Simulation summary

crystal & symmetry & system & method & E$_f$ [eV] \\
\hline
Ba2Cd2Sb3 & C2/m & neutral Cd vacancy (site 2 of 2), 28-atom cell, from the pure elements & r²SCAN & 1.71 \\